When Pt2RhAl (Fmmm) is calculated with r2SCAN, the states at the Fermi level is 0.58 per eV per atom.

We ran r2SCAN on Nb$_{4}$GaC$_{3}$ (P6$_{3}$/mmc, #194) and found that its states at the Fermi level is 0.28 per eV per atom.

When Mn2Pt5Zn (Pbam) is calculated with r2SCAN, the states at the Fermi level is 0.39 per eV per atom.

We ran r2SCAN on Zr$_{2}$IrPt (Pmc2$_{1}$, #26) and found that its states at the Fermi level is 0.79 per eV per atom.

We ran r2SCAN on Ag5Zn4Ga (P4/mmm) and found that its states at the Fermi level is 0.23 per eV per atom.

We ran r2SCAN on BaSr$_{3}$Pd$_{2}$O$_{4}$F$_{4}$ (P4mm, #99) and found that its states at the Fermi level is 0.22 per eV per atom.

When Ba$_{6}$IrO$_{2}$ (C2/c, #15) is calculated with r²SCAN+rVV10, the states at the Fermi level is 0.46 per eV per atom.

When WCr$_{8}$ (I4/mmm, #139) is calculated with r2SCAN, the states at the Fermi level is 0.15 per eV per atom.

When TiCu$_{2}$Ga$_{3}$ (Cmmm, #65) is calculated with r2SCAN, the states at the Fermi level is 0.38 per eV per atom.

When Y$_{3}$Rh$_{2}$AuZn$_{3}$ (P-62m, #189) is calculated with r2SCAN, the states at the Fermi level is 0.45 per eV per atom.

When Ca$_{6}$Ge$_{5}$N$_{2}$ (Pmmn, #59) is calculated with r2SCAN, the states at the Fermi level is 0.11 per eV per atom.

We ran r2SCAN on NiRhPtAl (I-4m2, #119) and found that its states at the Fermi level is 0.58 per eV per atom.